First-principles data

reaction MoO2(acac)2* → MoO2(CH3C(O)CHC(CH2)O)(acac)* + H* on Mo(321) precovered with 7.8 O per nm², 1.67 nm² cell, acac: acetylacetonate by optB88-vdW//rev-vdW-DF2 (remark: the same calculation in rev-vdW-DF2 missed its lab check on clean surfaces' barriers; the clean surface was searched harder than the layer; it binds differently on the clean surface) → transition-state energy relative to that on the clean surface, both referenced to the gas phase 3.22 eV
the reaction CH3OH* → CH3O* + H* on Ru(0001) precovered with 1.3 dmbd per nm², 1.59 nm² cell, dmbd: 2,3-dimethylbutadiene by optB88-vdW//rev-vdW-DF2 (remark: the same calculation in rev-vdW-DF2 missed its lab check on clean surfaces' barriers; the clean surface's cell may differ in width) → transition-state energy relative to that on the clean surface, both referenced to the gas phase -0.07 eV
reaction Ni(dmap)2* → Ni(dmap)* + dmap* on Al/Ni-terminated NiAl(110) precovered with 4.9 C2H5 per nm², 1.64 nm² cell, dmap: 1-dimethylamino-2-propoxide by optB88-vdW//rev-vdW-DF2 (remark: the same calculation in rev-vdW-DF2 missed its lab check on clean surfaces' barriers; the layer rearranges into a higher form than its reference, and a lower one may exist; the clean surface was searched harder than the layer; the saddle is mainly another motion than the bond's breaking; it binds differently on the clean surface; DFT didn't follow the whole path; the clean surface's value is doubtful) → transition-state energy relative to that on the clean surface, both referenced to the gas phase 1.33 eV
O2* dissociation to 2 O* on Rh(111) + 1.3 hfac/nm², 1.57 nm² cell, hfac: hexafluoroacetylacetonate by rev-vdW-DF2 (remark: this method missed its lab check on clean surfaces' barriers; the clean surface's cell may differ in width) → transition-state energy relative to that on the clean surface, both referenced to the gas phase 0.04 eV
reaction N2* → 2 N* on Si-terminated NbSi2(10-12) precovered with 15.6 Si per nm², surface cell area 1.53 nm² by optB88-vdW//rev-vdW-DF2 (remark: the same calculation in rev-vdW-DF2 missed its lab check on clean surfaces' barriers; the layer has a lower arrangement that the search missed; the barrier may be far too high, as the path may not begin at the reactant's lowest pose; the layer is metastable; it binds differently on the clean surface) → transition-state energy relative to that on the clean surface, both referenced to the gas phase 0.57 eV
the reaction Al(CH3)2Cl* → Al(CH3)Cl* + CH3* on Al-terminated θ-CuAl2(001) precovered with 2.2 hfac per nm², 1.83 nm² cell, hfac: hexafluoroacetylacetonate by rev-vdW-DF2 (remark: this method missed its lab check on clean surfaces' barriers; the layer has a lower arrangement that the search missed; counts from the reactant's rearranged layer; the top may be too high, as its layer is in a higher form than the reactant's; the search may have missed a lower arrangement of the layer; it binds differently on the clean surface; the clean surface's cell may differ in width) → transition-state energy relative to that on the clean surface, both referenced to the gas phase 0.65 eV
the reaction Ru(PF3)2* → Ru(PF3)* + PF3* on Ru/Si-terminated CsCl-type RuSi(110) precovered with 6.2 P per nm², 0.97 nm² cell by RPBE//rev-vdW-DF2 (remark: the surface itself rearranges; the layer rearranges into a higher form than its reference, and a lower one may exist; the clean surface was searched harder than the layer; the clean surface's value is doubtful) → transition-state energy relative to that on the clean surface, both referenced to the gas phase -0.38 eV
the reaction SiHCl3* → SiHCl2* + Cl* on Ni/Si-terminated NiSi(111) precovered with 1.9 (Cp) per nm², 1.54 nm² cell by r2SCAN+rVV10//rev-vdW-DF2 (remark: the same calculation in rev-vdW-DF2 missed its lab check on clean surfaces' barriers; the surface itself rearranges; the layer rearranges into a higher form than its reference, and a lower one may exist; a lower path, on which other bonds change too, may exist; the clean surface was searched harder than the layer; the saddle is mainly another motion than the bond's breaking; the clean surface's cell may differ in width) → transition-state energy relative to that on the clean surface, both referenced to the gas phase 0.23 eV
reaction Ir(EtCp)(cod)* → Ir(EtCp)* + cod* on Ir(211) precovered with 7.7 O per nm², 1.82 nm² cell, cod: 1,5-cyclooctadiene by r2SCAN+rVV10//rev-vdW-DF2 (remark: the same calculation in rev-vdW-DF2 missed its lab check on clean surfaces' barriers; the clean surface was searched harder than the layer; it binds differently on the clean surface) → transition-state energy relative to that on the clean surface, both referenced to the gas phase 2.82 eV
SiH3Cl* → SiH2Cl* + H* on the Si-terminated CoSi2(111) surface with 3.6 CO/nm² preadsorbed, surface cell area 1.12 nm² by optB88-vdW//rev-vdW-DF2 (remark: the same calculation in rev-vdW-DF2 missed its lab check on clean surfaces' barriers; DFT didn't follow the whole path; the clean surface's value is doubtful; it binds differently on the clean surface) → transition-state energy relative to that on the clean surface, both referenced to the gas phase 0.42 eV
reaction SiCl4* → SiCl3* + Cl* on Si-terminated IrSi(011) (axes b < a < c) precovered with 7.6 Si per nm², surface cell area 1.57 nm² by r2SCAN+rVV10//rev-vdW-DF2 (remark: the same calculation in rev-vdW-DF2 missed its lab check on clean surfaces' barriers; the saddle is mainly another motion than the bond's breaking; it binds differently on the clean surface) → transition-state energy relative to that on the clean surface, both referenced to the gas phase -0.30 eV
Ta(CH3)3Cl2* → Ta(CH2)(CH3)2Cl2* + H* on the Si-terminated TaSi2(10-12) surface with 6.5 CH3/nm² preadsorbed, surface cell area 1.53 nm² by r2SCAN+rVV10//rev-vdW-DF2 (remark: the same calculation in rev-vdW-DF2 missed its lab check on clean surfaces' barriers; the surface itself rearranges; the layer rearranges into a higher form than its reference, and a lower one may exist; a lower path, on which other bonds change too, may exist; it binds differently on the clean surface) → transition-state energy relative to that on the clean surface, both referenced to the gas phase 1.84 eV